Calculated properties

- Co<sub>8</sub>MoTi<sub>2</sub>W (P3m1): r²SCAN+rVV10 (remark: doubtful) magnetic moment 0.95 μB/atom